compound; case; method; remark; net Cu loading per cycle at T = 100 °C [atoms/nm²]; net Cu loading per cycle at T = 200 °C [atoms/nm²]; net Cu loading per cycle at T = 300 °C [atoms/nm²]; net Cu loading per cycle at T = 400 °C [atoms/nm²]
thermal ALD of Cu on Cu(111) from Cu(P(CH3)3)(acac), then O2; doses: 10 Pa for 2 s then 100 Pa for 10 s, with 5 s purges, acac: acetylacetonate; a mean-field microkinetic model on rev-vdW-DF2 (worse than guessing on published processes); "this model missed its lab check; the growth of metal is probably false, as such processes give oxides; the model has no sink for the precursor's carbon, so any that stays limits growth; saturation is unsure, as dense layers rebuild the surface; unlimited, CVD-like growth from an endless supply of gas, with solid C favoured"; 130; 71000; 1000; 2300